Compound & Space group & System & Theory & Remark & Result \\
\hline
the reaction Mo(N(CH3)2)4* → Mo(N(CH3)2)3* + N(CH3)2* on Si-terminated tetragonal MoSi2(112) precovered with 6.1 Cl per nm² & - & 1.65 nm² cell & r2SCAN+rVV10//rev-vdW-DF2 & the same calculation in rev-vdW-DF2 missed its lab check on clean surfaces' barriers; the surface itself rearranges; the layer rearranges into a higher form than its reference, and a lower one may exist; the search may have missed a lower arrangement of the layer; may include a further rebuilding of the surface; the clean surface's value is doubtful; it binds differently on the clean surface & transition-state energy relative to that on the clean surface, both referenced to the gas phase 1.25 eV \\
m-HfO$_{2}$ & - & As incorporated on the Hf sublattice (As$_{\mathrm{Hf}}$), charge -2, spin 1/2, about C1 symmetry, nucleus: As with 2 O at 1.85 to 1.86 Å, part of the defect and with the most spin & r2SCAN on HSE06 geometries & this charge is never the stable one & eQV_zz/h at the ⁷⁵As nucleus -265 MHz; integrated spin magnetization in the atom's Voronoi volume 0.596 electrons \\
gas-phase dissociative electron attachment e⁻ + ScCp2 → ScCp + Cp⁻ & - & - & PBE0-D3(BJ)//ωB97X-D3(BJ) & not checked against measurements & thermochemical threshold E$_{th}$(0 K) 2.68 eV \\
O_i defect in amorphous In-Zn oxide, cation ratio In:Zn = 2:1 & - & at a site where it rests at charge 0 as a peroxide ion, with O bonded to In at 2.22 Å, In at 2.25 Å, and O bonded to In at 2.22 Å, In at 2.31 Å, Zn at 2.40 Å & r²SCAN & a learned potential made the glass; not checked against measurements, and a related check on crystals missed; one site in one model & transition level (0/2−) above E$_{v}$ 0.57 eV \\
second transition state in the aqueous oxidation of the Si-Si bond of Si(SiH3)2(OH)-SiH3 (a cluster model of silicon) by HO2⁻ & - & 1 further explicit water, etchant at 1 mol/L, multistep oxidation; at this point: Si-O forms, Si-Si breaks, O-O breaks and H transfer & B3LYP-D4/C-PCM & the vibrations don't confirm a saddle & length of the Si–Si bond to the leaving group 2.469 angstrom; imaginary frequency magnitude 25 cm-1 \\
single Cu adatom on graphene under 3% of biaxial tension & - & - & GGA-PBEsol & the same calculation in r2SCAN+rVV10 missed its lab check on metal adatoms & E$_{b}$ of the adatom relative to the free atom (negative = bound) -0.695 eV \\
RhSi & P2$_{1}$3 & freestanding nanowire (growth direction [111], diameter 0.45 nm), periodic Rh$_{5}$Si$_{5}$ cell of 10 atoms, current parallel to the wire, at 300 K & RPBE on rescaled r2SCAN geometries & not checked against measurements; partly reconstructed from the ideal cut; very sensitive to the Fermi level & ballistic-limit conductance (chemical potential shift Δμ = -0.2 eV) 0.150 G₀; ballistic-limit conductance (chemical potential shift Δμ = -0.1 eV) 1.28 G₀; ballistic-limit conductance (chemical potential shift Δμ = +0.1 eV) 1.92 G₀; ballistic-limit conductance (chemical potential shift Δμ = +0.2 eV) 2.11 G₀ \\
a single Ir adatom on Ir(111) with Pb in a quarter of its top layer & - & - & GGA-PBEsol & the same calculation in r2SCAN+rVV10 missed its lab check on metal adatoms; the adatom is metastable, as it's lower once it enters or rearranges the surface; the added element's arrangement is assumed & E$_{b}$ of the adatom relative to the free atom (negative = bound) -6.035 eV \\
gas-phase reaction SiCl3(CH2CH2CH3) + Si(NH2)(OSiH3)3 → Si(OSiH3)3(NHSiCl2(CH2CH2CH3)) + HCl & - & second reactant: a molecular model of an amino group on oxide; surface modeled: silicon oxynitride & transition-state theory with Eckart tunneling on ωB97M-V//ωB97X-D3(BJ) & not checked against measurements & log10 of the fraction of collisions leading to reaction at 100 °C (high-pressure limit) -15.2; log10 of the fraction of collisions leading to reaction at 200 °C (high-pressure limit) -13.9; log10 of the fraction of collisions leading to reaction at 300 °C (high-pressure limit) -13.0; log10 of the fraction of collisions leading to reaction at 400 °C (high-pressure limit) -12.4 \\
Si-I & - & Cd at a substitutional site (Cd$_{\mathrm{Si}}$), charge -1, spin 1/2, about Cs symmetry, nucleus: Si with 4 Si at 2.36 Å, 5.84 Å from the atom with the most spin, mean of 2 alike & DD-PBE0 on HSE06 geometries & sensitive to the k-mesh; the isotropic part lacks core polarization & A$_{iso}$(²⁹Si) -7.53 MHz; anisotropic part b of the silicon-29 hyperfine interaction (where A∥ = a + 2b) -1.93 MHz \\
3C-SiC & - & Be incorporated on the Si sublattice (Be$_{\mathrm{Si}}$), lowest-energy configuration for each charge state & HSE & not checked against measurements & diagonal component of the isotropic elastic dipole tensor, P$_{11}$ = P$_{22}$ = P$_{33}$ (charge state -2, E$_{F}$ at VBM, positive for lattice expansion) -0.5 eV \\
dissociation of adsorbed Al(CH$_{3}$CH(CH$_{2}$)CH$_{3}$)2Cl into adsorbed Al(CH$_{3}$CH(CH$_{2}$)CH$_{3}$)2 and Cl on Al-terminated Al$_{3}$Ta(110) & - & - & harmonic transition-state theory on rev-vdW-DF2 & this method missed its lab check on barriers & log10 of the reverse rate coefficient in s⁻¹ per surface site at 300 °C, for unit coverages of the reacting species 11.6; reactive sticking coefficient at 300 °C (log10) 0.0 \\